Calculations on H interstitial near the amorphous SiO2/amorphous InGaZnO4 interface (0.6 Å inside a-SiO2 from interface 2, coordinated by 1 O (q = +1) or 1 Si (q = -1)) with HISS (remark: one site in one model; one charge is only metastable; its depth differs with its charge; the same calculation in HSE06 missed its lab check) yield a (+1/-1) charge transition level above the VBM of amorphous InGaZnO4 of 3.83 eV.
Calculations on Na_i at the C-terminated core of the 30° Shockley partial of a basal-plane dislocation in silicon carbide (P6_3mc) (4H polytype, Burgers vector 1/3⟨1-100⟩, line along ⟨11-20⟩, glide plane (0001), core structure: glide set, with its core atoms paired along the line, one defect per 12.3 Å of line) with DFT-r2SCAN (remark: this method missed its lab check in Si) yield a binding energy to the dislocation (positive = attractive) at a Fermi level 0.44 eV above the VBM of 3.17 eV and a binding energy to the dislocation (positive = attractive) at a Fermi level 1.85 eV above the VBM of 3.37 eV.
Calculations on the reaction Ru(EtCp)2 → C14H17Ru* + H* (by C-H scission, on the surface's metal atoms; Ru(EtCp)2 = bis(ethylcyclopentadienyl)ruthenium) at a full inhibitor layer of benzotriazole (bound by benzotriazole → C6H4N3* + ½ H2; 5.0 per nm²) on bare (100) face of TiN (at a gas pressure of 10 Pa, in a 1.78 nm² simulation cell) with transition-state theory on optB88-vdW//r²SCAN+rVV10 (remark: not checked against measurements; from a constrained structure, not a true saddle; with estimated vibrations) yield an Arrhenius activation energy for reaction from the adsorbed state (250 °C) of 5.08 eV, a log10 of the rate constant from the adsorbed state in s⁻¹ at 250 °C of -35.5 and a log10 of the reaction probability at 250 °C of -46.2.
With DFT-r2SCAN, we obtain for an O atom (bonded to 2 Ga and 1 Zn; 2.93 Å from the defect) at interstitial H (charge +1; as a hydroxyl; nearest metals Ga at 2.5 Å, Zn at 2.5 Å, Ga at 2.7 Å, Ga at 3.4 Å and In at 3.4 Å) in amorphous InGaZnO4 (cooled at 270 K/ps) (remark: such values missed their lab check; a learned potential made the glass; the sign means little, as η is near 1) a ¹⁷O C_Q of 3.92 MHz and a quadrupole asymmetry parameter η of 0.90.